Computed values

Within r2SCAN, Cu5ClBr4 (I4/mmm) is found to have an electron effective mass of 0.22 m_0.